Calculated properties

methylated amorphous SiO2 (a model of SiOCH), with 2.8 Si-CH3 and 1.4 OH per nm², bis(cyclopentadienyl)cobalt adsorbed on a full inhibitor layer of bis(dimethylamino)dimethylsilane (bound by SiMe2(NMe2)2 + H* → SiC4H12N* + C2H7N; 0.7 per nm²), 1.45 nm² cell; optB88-vdW//r2SCAN+rVV10 (remark: not checked against measurements; one patch of a glass that a learned potential made; the slab may have a lower form); molecular adsorption energy (negative if bound): -0.81 eV
amorphous Al$_2$O$_3$ with 7.2 OH per 100 Å² of surface, MoO2Cl2 adsorbed on a full inhibitor layer of methanesulfonic acid (bound by MeSO3H + OH* → CH3SO3* + H2O; 3.6 per nm²), less one molecule per cell,, simulation cell cross-section 1.11 nm²; HSE06-D3(BJ)//r2SCAN+rVV10 (remark: not checked against measurements; includes a rearrangement of the surface; one patch of a glass that a learned potential made; the slab has a lower form); molecular adsorption energy (negative if bound): -1.35 eV
bare TiN(100), isopropoxodimethylaluminium adsorbed, 1.16 nm² cell; optB88-vdW//r2SCAN+rVV10 (remark: not checked against measurements); molecular adsorption energy (negative if bound): -2.65 eV
bare Ru(0001), MoO2Cl2 adsorbed on a full inhibitor layer of 3-hexyne (bound by hexyne → C6H9* + ½ H2; 3.2 per nm²), 1.57 nm² cell; r2SCAN+rVV10 (remark: not checked against measurements); molecular adsorption energy (negative if bound): -0.68 eV
amorphous Si$_3$N$_4$ with 4.3×10¹⁴ cm⁻² NH$_2$ and 4.3×10¹⁴ cm⁻² NH, MoO2Cl2 adsorbed on a full inhibitor layer of HCOOH (bound by HCOOH + NH2* → CHO2* + NH3; 4.3 per nm²), simulation cell cross-section 1.16 nm²; rev-vdW-DF2//r2SCAN+rVV10 (remark: not checked against measurements; one patch of a glass that a learned potential made; the slab has a lower form); molecular adsorption energy (negative if bound): -0.75 eV
pristine Mo(110), tricarbonyl(cycloheptatriene)molybdenum adsorbed on a full inhibitor layer of ethanol (bound by EtOH → C2H5O* + ½ H2; 5.9 per nm²), simulation cell cross-section 1.54 nm²; optB88-vdW//r2SCAN+rVV10 (remark: not checked against measurements; it binds more strongly between the inhibitors); molecular adsorption energy (negative if bound): -0.75 eV
bare Si0.5Ge0.5(100), with buckled dimers (p(2×2)), SiH2Cl2 adsorbed, 1.22 nm² cell; r2SCAN+rVV10 (remark: not checked against measurements; a lower, reacted state exists; one random arrangement of the alloy); molecular adsorption energy (negative if bound): -0.46 eV
pristine W(110), Mo(CO)6 adsorbed on a full inhibitor layer of 3-hexyne (bound by hexyne → C6H9* + ½ H2; 3.4 per nm²), simulation cell cross-section 1.48 nm²; optB88-vdW//r2SCAN+rVV10 (remark: not checked against measurements); molecular adsorption energy (negative if bound): -0.54 eV
amorphous TiO$_2$ with 4.1 OH per 100 Å² of surface, MoO2Cl2 adsorbed on a full inhibitor layer of butylphosphonic acid (bound by BuPO3H2 + OH* → PC4H10O3* + H2O; 3.4 per nm²), simulation cell cross-section 1.46 nm²; optB88-vdW//r2SCAN+rVV10 (remark: not checked against measurements; one patch of a glass that a learned potential made); molecular adsorption energy (negative if bound): -0.74 eV
amorphous InGaZnO$_4$ with 6.9 OH per 100 Å² of surface, MoO2Cl2 adsorbed on a full inhibitor layer of aniline (bound by aniline + OH* → C6H6N* + H2O; 4.3 per nm²), less one molecule per cell,, simulation cell cross-section 1.16 nm²; r2SCAN+rVV10 (remark: not checked against measurements; one patch of a glass that a learned potential made; the slab has a lower form); molecular adsorption energy (negative if bound): -1.11 eV
native oxide of tungsten, modeled as amorphous WO$_3$ with 4.1 OH per nm², MoO2Cl2 adsorbed on a full inhibitor layer of (dimethylamino)trimethylsilane (bound by SiMe3(NMe2) + H* → SiC3H9* + C2H7N; 2.7 per nm²), less one molecule per cell,, simulation cell cross-section 1.46 nm²; optB88-vdW//r2SCAN+rVV10 (remark: not checked against measurements; one patch of a glass that a learned potential made); molecular adsorption energy (negative if bound): -0.82 eV
amorphous HfO$_2$ with 6.7 OH per 100 Å² of surface, H2O adsorbed on a full inhibitor layer of benzenethiol (bound by PhSH + OH* → C6H5S* + H2O; 4.2 per nm²), simulation cell cross-section 1.19 nm²; optB88-vdW//r2SCAN+rVV10 (remark: r2SCAN+rVV10 missed its lab check on layers' densities and losses; one patch of a glass that a learned potential made); molecular adsorption energy (negative if bound): -1.05 eV
amorphous MoO$_3$ with 4.1 OH/nm² (model of the native oxide on Mo), ethanol adsorbed, simulation cell cross-section 1.46 nm²; HSE06-D3(BJ)//r2SCAN+rVV10 (remark: not checked against measurements; one patch of a glass that a learned potential made); molecular adsorption energy (negative if bound): -1.07 eV
bare Cu(111), trimethylaluminium adsorbed on a full inhibitor layer of acetic acid (bound by AcOH → C2H3O2* + ½ H2; 6.7 per nm²), 1.48 nm² cell; r2SCAN+rVV10 (remark: not checked against measurements); molecular adsorption energy (negative if bound): -0.38 eV
amorphous Ta2O5 with 4.7 OH per nm², (2,4-dimethylpentadienyl)(ethylcyclopentadienyl)ruthenium adsorbed, 1.27 nm² cell; ωB97M-V//r2SCAN+rVV10 (remark: not checked against measurements; one patch of a glass that a learned potential made; the slab has a lower form); molecular adsorption energy (negative if bound): -1.56 eV
bare Co(0001), tricarbonyl(trimethylenemethane)ruthenium adsorbed on a full inhibitor layer of acetylacetone (enol) (bound by Hacac → C5H7O2* + ½ H2; 2.7 per nm²), 1.47 nm² cell; r2SCAN+rVV10 (remark: not checked against measurements); molecular adsorption energy (negative if bound): -0.54 eV
hydroxylated monoclinic ZrO2(-111), with 4.5 bridging OH per nm², MoO2Cl2 adsorbed on a full inhibitor layer of trimethoxy(propyl)silane (bound by Si(nPr)(OMe)3 + H* → SiC5H13O2* + CH4O; 2.3 per nm²), less one molecule per cell,, 1.33 nm² cell; ωB97M-V//r2SCAN+rVV10 (remark: not checked against measurements); molecular adsorption energy (negative if bound): -2.65 eV